Simulation summary

r2SCAN+rVV10 predicts that the reaction SiH3(g) + H* → SiH4(g) (abstraction by a radical) at a surface Si atom on hydrogen-terminated 4H-SiC(0001) surface (lateral cell area of 0.98 nm²) (remark: this method missed its lab check on barriers; a barrierless path may exist) has an E_a from the adsorbed state of 0.17 eV, an E_TS relative to separated reactants of 0.03 eV, a reverse reaction barrier relative to the adsorbed product state of 0.22 eV and an energetic span of the reaction path, desorption included (largest rise from any state to a later one) of 0.17 eV. r2SCAN+rVV10 predicts that the reaction O-[C4H12NSi]* + Hf(OtBu)4 → O-Hf(OtBu)3* + [C4H12NSi]OtBu (Hf(OtBu)4 = tetrakis(tert-butoxo)hafnium) at a full inhibitor layer of bis(dimethylamino)dimethylsilane (bound by SiMe2(NMe2)2 + H* → SiC4H12N* + C2H7N; 2.1 per nm²), less one molecule per cell, on amorphous SiO2 with 4.1 OH per nm² (1.45 nm² cell) (remark: not checked against measurements; crowded by its periodic images; from a constrained structure, not a true saddle; one patch of a glass that a learned potential made; the reference layer relaxed to a lower form; the slab has a lower form) has an activation barrier relative to the adsorbed state of 1.94 eV. r2SCAN+rVV10 predicts that the reaction SiH3(g) + H* → SiH4(g) (abstraction by a radical) at a surface Ge atom on H-covered Ge(110) (1.36 nm² cell) (remark: this method missed its lab check on barriers; no saddle was found; the barrier from the intact adsorbed state is unknown) has an activation barrier from the start of the path of 0.00 eV and an energetic span of the reaction path, desorption included (largest rise from any state to a later one) of 0.15 eV. r2SCAN on r2SCAN+rVV10 geometries predicts that the reaction Si-O + H2O → Si-OH + H-O of one molecule with one Si-O bond in a-Hf2Si2O5N2 (on average for 3 bonds taken as representative) (remark: barely checked against measurements; a learned potential made the glass; probably about 0.2 eV too low, to judge by coupled cluster on molecules; the search is unsure in glasses with a metal; at some sites the attacked bond doesn't fully break; a higher saddle may lie on the way; includes the molecule's move from another atom, where it may react more easily; at some sites a higher saddle may lie on the way) has an activation energy relative to the molecule's lowest-energy state next to the bond of 2.08 eV. rev-vdW-DF2//r2SCAN+rVV10 predicts that the reaction RuCp2 → C10H9Ru* + H* (by C-H scission; RuCp2 = bis(cyclopentadienyl)ruthenium) on bare Ru(0001) (1.01 nm² cell) (remark: r2SCAN+rVV10 missed its lab check on barriers; a higher saddle may lie on the way; crowded by its periodic images; the adsorbed molecule has a nearly broken bond) has an activation barrier relative to the adsorbed state of 0.62 eV. PBE0-D3(BJ) on r2SCAN+rVV10 geometries predicts that the reaction Si-OH + H2 → Si-H + H2O of one molecule with one Si-OH bond in amorphous SiO2 with one OH group to six Si (modelled as Si36O75H6) (at the bond with the lowest transition state found) (remark: barely checked against measurements; the glass is a bond-switching model; probably about 0.2 eV too low, to judge by coupled cluster on molecules) has an activation energy relative to the molecule's lowest-energy state next to the bond of 2.14 eV. rev-vdW-DF2//r2SCAN+rVV10 predicts that the reaction Hf(OtBu)4 → Hf(OtBu)3* + OtBu* (Hf(OtBu)4 = tetrakis(tert-butoxo)hafnium) on a-WO3 surface (4.1 OH nm⁻²) representing the native oxide of tungsten (slab cell with a surface area of 1.46 nm²) (remark: r2SCAN+rVV10 missed its lab check on barriers; a higher saddle may lie on the way; one patch of a glass that a learned potential made) has an activation barrier relative to the adsorbed state of 0.17 eV and an E_TS relative to the separated reactants of -1.04 eV. ωB97M-V//r2SCAN+rVV10 with a CCSD(T) cluster correction gives the etch step (*N)2Si(OH)2 + H2O(g) → (*N)Si(OH)3 + *NH (H2O breaking the Si-N back bond; once the site has reacted with 1 H2O; the site also has a dative bond to *NH2) on β-Si3N4(0001) with 6.0 × 10^14 cm⁻² NH2 and 6.0 × 10^14 cm⁻² NH (A = 1.50 nm² per surface cell) (remark: r2SCAN+rVV10 missed its lab check on barriers; a higher saddle may lie on the way; a lower path may exist) an E_a from the adsorbed state of 1.31 eV and a transition state energy with respect to the separated reactants of 0.76 eV. RPBE//r2SCAN+rVV10 gives the reaction BH3(g) → BH2* + H* (dissociative adsorption) at the two atoms of one dimer (bare Si and bare Si) on biaxially strained (−3.0%) clean Si(001)-(2×1) (lateral cell area of 2.22 nm²) (remark: r2SCAN+rVV10 missed its lab check on barriers) an E_a from the adsorbed state of 0.08 eV, an E_TS relative to separated reactants of -1.47 eV and a reverse activation energy of 0.04 eV. r2SCAN+rVV10 predicts that the reaction AlEt3 → AlEt2* + Et* (AlEt3 = triethylaluminium) on clean W(110) surface (slab cell with a surface area of 1.13 nm²) (remark: this method missed its lab check on barriers; a lower path may exist; a lower, reacted state exists; the saddle may be that of another motion) has an activation barrier relative to the adsorbed state of 0.02 eV. rev-vdW-DF2//r2SCAN+rVV10 predicts that the reaction Si-H* + Ti(OiPr)4 → Si-Ti(OiPr)3* + iPrOH (ligand exchange on a hydrogen-ended surface) on H/Si0.5Ge0.5(100)-(2×1) with 1 H on every dimer atom (lateral cell area of 1.22 nm²) (remark: not checked against measurements; crowded by its periodic images; one random arrangement of the alloy) has an E_a from the adsorbed state of 1.13 eV, an E_TS relative to separated reactants of 0.37 eV and a reverse reaction barrier relative to the adsorbed product state of 0.37 eV. ωB97M-V//r2SCAN+rVV10 predicts that the reaction O-H* + Ru(EtCp)2 → O-Ru(EtCp)* + EtCpH (Ru(EtCp)2 = bis(ethylcyclopentadienyl)ruthenium) on amorphous Al2O3 with 7.2 OH per nm² (1.11 nm² cell) (remark: r2SCAN+rVV10 missed its lab check on barriers; includes a surface proton's move; one patch of a glass that a learned potential made; the slab has a lower form) has an activation barrier relative to the adsorbed state of 2.27 eV. ωB97M-V//r2SCAN+rVV10 gives the ligand transfer F* + TiCl4 → Cl* + TiFCl3, which hands Cl to a top Ga atom (originally bonded to 3 F and 2 O; already with 1 Cl in place of as many F) on fluorinated β-Ga2O3 (010) surface with an F coverage of 11.6 nm⁻² (A = 1.37 nm² per surface cell) (remark: r2SCAN+rVV10 missed its lab check on barriers; a higher saddle may lie on the way; a lower path may exist; the surface is metastable, as it has a lower form) an E_a from the adsorbed state of 0.62 eV, a transition state energy with respect to the separated reactants of -0.63 eV and an activation energy of the reverse reaction, measured from the adsorbed products of 0.82 eV. RPBE//r2SCAN+rVV10 predicts that the ligand transfer F* + SiBr4 → Br* + SiFBr3, which hands Br to the added Al atom (originally bonded to 5 F) on α-AlF3(01-12) with one added AlF3 unit (1.92 nm² cell) (remark: r2SCAN+rVV10 missed its lab check on barriers; a higher saddle may lie on the way; a lower path may exist; the barrier may be largely the molecule's release from another site) has an E_a from the adsorbed state of 1.01 eV, a transition state energy with respect to the separated reactants of 1.34 eV, an activation energy of the reverse reaction, measured from the adsorbed products of 0.84 eV and an effective barrier including desorption, defined as the largest rise from any state to a later state of 1.34 eV. r2SCAN+rVV10 predicts that the ligand transfer F* + Zn(CH3)2 → CH3* + ZnF(CH3), which hands CH3 to a top Hf atom (originally bonded to 5 F and 3 O) on m-HfO2(-111) fluorinated to 18.3 F per nm² (A = 1.31 nm² per surface cell) (remark: this method missed its lab check on barriers; a lower path may exist; the starting site has a lower form; the surface is metastable, as it has a lower form) has an E_a from the adsorbed state of 0.74 eV, a transition state energy with respect to the separated reactants of 0.28 eV, an activation energy of the reverse reaction, measured from the adsorbed products of 0.69 eV and an effective barrier including desorption, defined as the largest rise from any state to a later state of 1.68 eV. optB88-vdW//r2SCAN+rVV10 gives the reaction O-H* + Hf(NMe2)4 → O-Hf(NMe2)3* + HNMe2 (with further changes of bonds; Hf(NMe2)4 = tetrakis(dimethylamido)hafnium) on a-Si2N2O with NH2, OH and NH surface densities of 1.7, 3.4 and 3.4 nm⁻² (slab cell with a surface area of 1.18 nm²) (remark: r2SCAN+rVV10 missed its lab check on barriers; crowded by its periodic images; its edge-sharing tetrahedra may be unusually reactive; one patch of a glass that a learned potential made; the adsorbed molecule has a nearly broken bond; the slab has a lower form) an activation barrier relative to the adsorbed state of -0.06 eV. optB88-vdW//r2SCAN+rVV10 gives the reaction MoOCl4 → MoOCl3* + Cl* at a full inhibitor layer of butylphosphonic acid (bound by BuPO3H2 → PC4H10O3* + ½ H2; 5.6 per nm²), less one molecule per cell, on bare TiN(100) (1.78 nm² cell) (remark: not checked against measurements; from a constrained structure, not a true saddle; its electronic state is in doubt; the adsorbed precursor is ionized, so this holds only at about one per cell) an activation barrier relative to the adsorbed state of 0.70 eV. rev-vdW-DF2//r2SCAN+rVV10 gives the reaction Ru(chd)(CO)3 → RuC9H8O3* (in which its C bonds to the surface's O; Ru(chd)(CO)3 = tricarbonyl(1,3-cyclohexadiene)ruthenium) on hydroxylated m-ZrO2(-111), bridging OH coverage 4.5 nm⁻² (slab cell with a surface area of 1.33 nm²) (remark: r2SCAN+rVV10 missed its lab check on barriers) an activation barrier relative to the adsorbed state of 0.91 eV and an E_TS relative to the separated reactants of 0.25 eV. r2SCAN on r2SCAN+rVV10 geometries gives the reaction Si-CH3 + H2O → Si-OH + CH4 of one molecule with one Si-CH3 bond in a-SiC:H with 42 at.% H (modeled as Si40C44H60) (bond with the minimum transition-state energy among those sampled) (remark: barely checked against measurements; the glass is a bond-switching model; probably about 0.2 eV too low, to judge by coupled cluster on molecules) an activation energy relative to the molecule's lowest-energy state next to the bond of 1.77 eV. HSE06-D3(BJ)//r2SCAN+rVV10 gives the reaction SiH3CH3(g) → SiH2CH3* + H* (dissociative adsorption; SiH2CH3 goes to the Sb atom and H to the Si atom) at the two atoms of one dimer (bare Si and bare Sb) on clean Si(001) 2×1 (lateral cell area of 2.36 nm²) (remark: r2SCAN+rVV10 missed its lab check on barriers; its electronic state is in doubt) an E_a from the adsorbed state of 0.73 eV, an E_TS relative to separated reactants of 0.24 eV, a reverse activation energy of 1.25 eV and a ΔE‡_overall, largest rise from any state to a subsequent one of 0.73 eV. RPBE//r2SCAN+rVV10 predicts that the reaction Mo(MeCp)(CO)2(NO) → O* + C8H7MoNO2* (Mo(MeCp)(CO)2(NO) = dicarbonyl(methylcyclopentadienyl)(nitrosyl)molybdenum) on clean Mo(110) surface (slab cell with a surface area of 1.12 nm²) (remark: r2SCAN+rVV10 missed its lab check on barriers; the adsorbed molecule has a nearly broken bond) has an activation barrier relative to the adsorbed state of 0.02 eV. RPBE//r2SCAN+rVV10 predicts that the reaction C-H* + HfCl4 → C-HfCl3* + HCl (ligand exchange on a hydrogen-ended surface) on diamond(111), with one H on each top C atom (lateral cell area of 0.88 nm²) (remark: not checked against measurements) has an E_a from the adsorbed state of 4.51 eV, an E_TS relative to separated reactants of 4.72 eV, a reverse reaction barrier relative to the adsorbed product state of 1.44 eV and an energetic span of the reaction path, desorption included (largest rise from any state to a later one) of 4.72 eV. r2SCAN+rVV10 predicts that the reaction phenol → C6H5O* + H* (by C-H scission) on bare Cu(111) (0.88 nm² cell) (remark: this method missed its lab check on barriers) has an activation barrier relative to the adsorbed state of 1.50 eV and an E_TS relative to the separated reactants of 0.54 eV. r2SCAN+rVV10 predicts that the reaction 2 As (top layer) → As2(g) + a dimer vacancy (desorption of a group V dimer) at the two atoms of one dimer (bare As and bare As) on clean In0.5Ga0.5As(001)-c(4×4)β (the dimer is the middle one of its block, 1.38 nm² cell) (remark: not checked against measurements; for the first to leave a perfect terrace; no saddle was found; one random arrangement of the alloy) has an activation energy E_a of 3.75 eV.